Compound & Space group & Case & Theory & Remark & Result \\
\hline
CsAgCl3 & I4/mmm & neutral Ag-on-Cl antisite (5-fold site), 40-atom cell & r2SCAN & - & density of states within about 0.4 eV of the Fermi level 0.247 states/eV per atom \\
tetragonal YAuBi2 & P4/mmm & - & LDA & - & density of states within about 0.4 eV of the Fermi level 0.505 states/eV per atom \\
triclinic Sn3Si5C6Ge2 & P1 & Pb replacing Si (Pb_Si) (site 5 of 5), sublattice concentration 1/10 & HSE06 & doubtful: the cells may differ in a second way, such as a distortion that only some of them made, so their differences needn't come from the stated change & density of states within about 0.4 eV of the Fermi level 0.080 states/eV per atom \\
rhombohedral ZrTiF6 & R-3m & - & LDA & - & density of states within about 0.4 eV of the Fermi level 0.471 states/eV per atom; largest spin moment on one atom 1.314 μB \\
cubic WMn4Ru & F-43m & Hf replacing W (Hf_W), sublattice concentration 1/4 & r2SCAN & doubtful: the average over energy may be far from the value at the Fermi level itself, and can even change the other way & density of states within about 0.4 eV of the Fermi level 1.064 states/eV per atom \\
orthorhombic Hf5W & Cmmm & - & PBEsol & - & density of states within about 0.4 eV of the Fermi level 1.128 states/eV per atom \\
MgPt7Sb2P2 & C2/m & Bi substituting for Sb, 1 in 8 & PBEsol & doubtful & density of states within about 0.4 eV of the Fermi level 0.389 states/eV per atom \\
tetragonal La2CoPdC & P4/mmm & - & HSE06 & - & density of states within about 0.4 eV of the Fermi level 0.410 states/eV per atom \\
monoclinic NiAu3 & C2/m & - & HSE06 & - & density of states within about 0.4 eV of the Fermi level 0.317 states/eV per atom \\
Ba2MgSbO6 & Fm-3m & - & r2SCAN+rVV10+SOC & - & density of states within about 0.4 eV of the Fermi level 0.658 states/eV per atom \\
tetragonal CaRh2GeP & I4mm & In replacing Ge (In_Ge), 11.1% In-doped & r2SCAN & - & density of states within about 0.4 eV of the Fermi level 0.450 states/eV per atom \\
trigonal Ti10Sn7 & P-31m & - & HSE06 & - & density of states within about 0.4 eV of the Fermi level 0.602 states/eV per atom \\
hexagonal CaPt3Al2 & P6/mmm & Sc replacing Ca (Sc_Ca), 25% Sc-doped & optB88-vdW & doubtful & density of states within about 0.4 eV of the Fermi level 0.330 states/eV per atom \\
trigonal Fe7Ni2 & P-3m1 & - & PBEsol & - & density of states within about 0.4 eV of the Fermi level 1.106 states/eV per atom; spin polarisation near the Fermi level -44.38 %; largest spin moment on one atom 2.673 μB \\
HfPd3 & Pm-3m & - & MS-PBEl & doubtful & density of states within about 0.4 eV of the Fermi level 0.402 states/eV per atom \\
WAl12 & Im-3 & Pb substituting for W, 1 in 4 & r2SCAN & - & density of states within about 0.4 eV of the Fermi level 0.292 states/eV per atom \\
monoclinic Sc4InS2 & P21/m & I replacing S (I_S), sublattice concentration 1/8 & PBEsol & - & density of states within about 0.4 eV of the Fermi level 0.665 states/eV per atom \\
trigonal CoRe2O8 & P-3m1 & - & OFR2 & - & density of states within about 0.4 eV of the Fermi level 0.233 states/eV per atom; spin polarisation near the Fermi level -99.88 %; largest spin moment on one atom 2.588 μB \\
monoclinic FePt2Ni & C2/m & - & rev-vdW-DF2 & - & density of states within about 0.4 eV of the Fermi level 1.021 states/eV per atom; spin polarisation near the Fermi level -51.56 %; largest spin moment on one atom 3.107 μB \\
Ca2PdAu3In2 & P3m1 & neutral Ca vacancy (14-fold site), 32-atom cell & WC & - & density of states within about 0.4 eV of the Fermi level 0.435 states/eV per atom \\
hexagonal RbAmCO5 & P63/mmc & - & rMS-RPBEl & doubtful & density of states within about 0.4 eV of the Fermi level 0.441 states/eV per atom; spin polarisation near the Fermi level 100 % \\
tetragonal BaAgSn & P4/nmm & - & r2SCAN & - & density of states within about 0.4 eV of the Fermi level 0.619 states/eV per atom \\
LaNi3Cu2 & P6/mmm & neutral Cu vacancy, 36-atom cell & r2SCAN & - & density of states within about 0.4 eV of the Fermi level 0.661 states/eV per atom \\
orthorhombic CuTl2PbN6O12 & Fmmm & neutral Cu-on-Tl antisite defect (Cu_Tl), simulation box of 44 atoms & PBEsol & doubtful & density of states within about 0.4 eV of the Fermi level 0.175 states/eV per atom; net spin moment of the cell 1.977 μB \\
MoSi2-type Cr2Al & - & Mo replacing Cr (Mo_Cr), 10% Mo-doped & HSE06 & - & density of states within about 0.4 eV of the Fermi level 0.467 states/eV per atom \\
tetragonal PdCu2In & P4/mmm & Fe replacing Cu (Fe_Cu), sublattice concentration 1/16 & r2SCAN & - & density of states within about 0.4 eV of the Fermi level 0.367 states/eV per atom; spin polarisation near the Fermi level -5.44 %; net spin moment of the cell 2.645 μB; largest spin moment on one atom 3.002 μB \\
tetragonal Ta2Ge & I4/mcm & Sn replacing Ge (Sn_Ge), 12.5% Sn-doped & r2SCAN+D3(BJ)-ATM & - & density of states within about 0.4 eV of the Fermi level 0.567 states/eV per atom \\
monoclinic ZrSeTe & P21/m & - & rVV10 & - & density of states within about 0.4 eV of the Fermi level 0.252 states/eV per atom \\
tetragonal SrRhCoSn2 & P4/nmm & - & r2SCAN+rVV10 & - & density of states within about 0.4 eV of the Fermi level 0.696 states/eV per atom \\
Mo4ReS5Se5 & P1 & - & rVV10 & - & density of states within about 0.4 eV of the Fermi level 0.514 states/eV per atom; spin polarisation near the Fermi level 3.91 %; largest spin moment on one atom 0.261 μB \\
HfZr2Se2Te4 & P1 & Sb substituting for Te (site 1 of 4), 1 in 16 & MGGAC & - & density of states within about 0.4 eV of the Fermi level 0.173 states/eV per atom \\
trigonal Cu2Al3 & P-3m1 & - & OFR2 & - & density of states within about 0.4 eV of the Fermi level 0.255 states/eV per atom \\